Formula	Symmetry	System	Theory	Shear modulus [GPa]	Young's modulus [GPa]	measured
Li₂B₃N₃Se	P321, #150	-	r²SCAN	48	116	-
Pr₂Fe₃Co₆Si₉	I4/mmm, #139	-	r²SCAN	109	271	-
GdZrNbB₆	P6₃/mmc, #194	-	r²SCAN	208	477	-
CuGaSnS4	Imma	-	r²SCAN	39	102	-
Hf₂Si₂PSe	P4/nmm, #129	-	r²SCAN	56	130	-
Ni2ZrSn	Fm-3m	-	GGA-PBE	47	126	-
VCr4ReAs2	P-4m2	-	GGA-PBE	108	282	-
RbAu₃Te₂	P-3m1, #164	-	r2SCAN+rVV10	7	19	-
Th₂CN	R-3m, #166	-	r²SCAN	89	227	-
HoIr	Pm-3m, #221	-	GGA-PBE	31	86	-
SmCrO3	Pnma	-	GGA-PBE	89	230	-
EuRhSi	P4/nmm, #129	-	r²SCAN	50.7	123	-
NbVC2	I41/amd	-	r²SCAN	201	489	-
Al₂SiO₅	C2/c, #15	-	r²SCAN	156.3	389	Al2SiO5 (sillimanite, Pnma): shear modulus = 92.9 GPa, Young's modulus = 236 GPa (single crystal, isotropic average)
SrEuRu₄P₄	P4/mmm, #123	-	r²SCAN	57	143	-
InGaIr₂S₆	Fdd2, #43	-	r²SCAN	45	118	-
V₂B₃	Cmcm, #63	no spin	r²SCAN	253	590	-
RhTl2	I4/mcm	-	r²SCAN	28	73	-
Cr3CN	Cmcm	no spin	r²SCAN	133	352	-
La₂MgMoO₆	P-1, #2	-	r2SCAN+U	65	172	-
CrBe3	P63/mmc	no spin	r²SCAN	124	295	-
RbAuS	C2/c	-	r2SCAN+rVV10	4	11	-
beta-tungsten monoboride	-	-	r²SCAN	208.9	525	Young's modulus = 608 GPa (β, orthorhombic Bf CrB-type)
LiMg₂F₅	Cc, #9	-	r²SCAN	40	102	-